First-principles data

At the r2SCAN on HSE06 geometries level, Pd on the Ga site (Pd_Ga) in hexagonal GaN (charge 0, spin 3/2, about C3v symmetry, nucleus: Ga with 4 N at 1.93 to 1.95 Å, 3.21 Å from the atom with the most spin, mean of 6 alike) shows a C_Q(⁶⁹Ga) of -4.41 MHz and an atomic spin population (Voronoi partitioning) of 0.005 electrons.
According to hybrid DFT (HSE06), Ti on the Ga site (Ti_Ga) in monoclinic Ga2O3 (charge 0, spin 1/2, on the Ga site with 6 O at a mean 2.00 Å, about Cs symmetry, nucleus: Ga with 4 O at 1.82 to 1.86 Å, 3.32 Å from the atom with the most spin, mean of 2 alike) has a C_Q(⁶⁹Ga) of 14.7 MHz, a quadrupolar asymmetry parameter η_Q of 0.89, an atomic spin population (Voronoi partitioning) of 0.003 electrons, an atomic s spin population ρ_s (PAW sphere) of 0.002 electrons and a site-projected net spin of p character (PAW sphere) of 0.002 electrons.